Calculated properties

Compound, System, Theory, Remark, Result
Ir(001) deposited on Pb-terminated PbTiO₃(100) (tetragonal perovskite type), -, r²SCAN+rVV10 with HSE06 band edges, -, electron barrier 1.63 eV
PtSn₂/Ge(111) stack, -, r²SCAN with HSE06 band edges, this method failed its lab check, electron barrier 0.74 eV; hole barrier -0.09 eV
cubic Cu₃TaSe₄(110) covered by orthorhombic RuB₂(110), -, r²SCAN+rVV10 with HSE06 band edges, this method failed a lab check: a barrier's change between two metals on one substrate, electron barrier 1.04 eV; hole barrier 1.35 eV
"Nb-for-Ti substitution at the TiSi/Si interface, TiSi(111) ∥ Si(001)", 1.12×10¹⁴ atoms/cm², DFT (r2SCAN), an idealized interface; this method failed its lab check, electron barrier 0.36 eV; hole barrier 0.42 eV